DFT results

When Hf$_{3}$SnO$_{8}$ [P2/m, #10] is calculated with LAK (remark: doubtful: it includes the strain energy of another functional's geometry), the energy of formation is -3.5 eV per atom.
We ran WC on Ge2Bi2STe4 [Cm] (remark: doubtful: it includes the strain energy of another functional's geometry) and found that its energy of formation is -0.1 eV per atom.
We ran DFT-PBEsol on LiAgAl$_{2}$Si$_{2}$ [P$\bar{3}$m1, #164] (remark: doubtful: it includes the strain energy of another functional's geometry) and found that its energy of formation is 0.1 eV per atom.
When HfCoGa5 [P4/mmm] is calculated with DFT-r2SCAN (remark: doubtful: it includes the strain energy of another functional's geometry), the energy of formation is -0.4 eV per atom.
We ran PET-OMAD-S (machine-learned potential) on ordered Sn$_{0.25}$Ge$_{0.75}$S [C2/m, #12] and found that its energy of formation is -0.3 eV per atom.
We ran DFT-PBEsol on barium monogermanide (BaGe) [Cmcm, #63] and found that its energy of formation is -0.6 eV per atom.
We ran PBE+D3 on ordered Mg$_{2}$Sn$_{0.5}$Si$_{0.5}$O$_{4}$ [F$\bar{4}$3m, #216] and found that its energy of formation is -2.5 eV per atom.
When a sheet of Sn2HfTe4Se2 is calculated with DFT (LDA) (remark: doubtful: it includes the strain energy of another functional's geometry), the energy of formation is -0.3 eV per atom.
We ran DFT-PBEsol on PdNiGe$_{2}$ [Pmn2$_{1}$, #31] and found that its energy of formation is -0.4 eV per atom.
When LaFePtSn$_{2}$ [I$\bar{4}$m2, #119] is calculated with RPBE, the energy of formation is -0.5 eV per atom.
When Co$_{3}$Ni$_{2}$Si$_{10}$ [C2/m, #12] is calculated with DFT (LDA) (remark: doubtful: it includes the strain energy of another functional's geometry), the energy of formation is -0.6 eV per atom.
We ran r2SCAN+rVV10 on SnOS [P4/nmm] and found that its energy of formation is -0.8 eV per atom.
When M-type LuTaO4 [C2/c] is calculated with DFT-PBEsol (remark: doubtful: it includes the strain energy of another functional's geometry), the energy of formation is -3.4 eV per atom.
When LaYSc2O6 [R32] is calculated with BLYP (remark: doubtful: it includes the strain energy of another functional's geometry), the energy of formation is -3.7 eV per atom.
When HfSn$_{2}$S$_{3}$Se$_{3}$ [P3m1, #156] is calculated with PBE+D3(BJ), the energy of formation is -0.8 eV per atom.
We ran DFT-PBE on Mo3VS4Se4 [P3m1] (remark: doubtful: it includes the strain energy of another functional's geometry) and found that its energy of formation is -0.8 eV per atom.